Within BEEF-vdW, intermetallic SrAg2GaSn (I4mm, no. 107) is found to have a density of states within about 0.4 eV of the Fermi level of 0.439 states/eV per atom. Within DFT (r2SCAN), intermetallic Mg2Cu3Zn (P6_3/mmc, no. 194) is found to have a density of states within about 0.4 eV of the Fermi level of 0.330 states/eV per atom. intermetallic Ca2Zn3Al (P6_3/mmc, no. 194) was studied in DFT (LDA), where its density of states within about 0.4 eV of the Fermi level equals 0.418 states/eV per atom. Within DFT (r2SCAN), SrMgCu2Si2 (P-3m1) is found to have a density of states within about 0.4 eV of the Fermi level of 0.384 states/eV per atom. Within HSE03, intermetallic Nb6FeRh (Pm-3, no. 200) is found to have a density of states within about 0.4 eV of the Fermi level of 0.566 states/eV per atom. Within TASK, intermetallic Pt8Ga (I4/mmm, no. 139) is found to have a density of states within about 0.4 eV of the Fermi level of 0.867 states/eV per atom. zirconium titanium carbide (ZrTi5C6) (P-3m1, no. 164) was studied in r2SCAN+SOC, where its density of states within about 0.4 eV of the Fermi level equals 0.141 states/eV per atom. Hg_Ga (site 2 of 3) in intermetallic Ca2Ir3ZnGa4 (P-4m2, no. 115) (on 1 of 16 sublattice sites) was studied in DFT (r2SCAN), where its density of states within about 0.4 eV of the Fermi level equals 0.429 states/eV per atom. O_N (next to 3 Nb and 3 Ta) in TaNb2CN2 (P-6m2, no. 187) (on 1 of 16 sublattice sites) was studied in hybrid DFT (HSE06), where its density of states within about 0.4 eV of the Fermi level equals 0.231 states/eV per atom. Zr6CN4O (C2, no. 5) was studied in DFT (r2SCAN), where its density of states within about 0.4 eV of the Fermi level equals 0.292 states/eV per atom, its shear modulus (Hill average) equals 145.5 GPa, its Young's modulus (Hill average) equals 363.0 GPa, its energy of mixing from Zr6C5O and Zr6N5O in the C2/m structure equals -27.38 meV/atom, its Poisson's ratio (Hill average) equals 0.247 and its longitudinal speed of sound in a polycrystal equals 7.803 km/s. Within N12, neutral V_Ni in yttrium platinum nickel carbide (Y2PtNiC) (P4/mmm, no. 123) (30-atom supercell) is found to have a density of states within about 0.4 eV of the Fermi level of 0.550 states/eV per atom. Within DFT (r2SCAN), Ge3Pb5 (Fmm2, no. 42) is found to have a density of states within about 0.4 eV of the Fermi level of 0.246 states/eV per atom.